## Hf2Ti4C3N (C2)
PET-OMat-S (machine-learned potential) results
volume: 13.1 Å³ per atom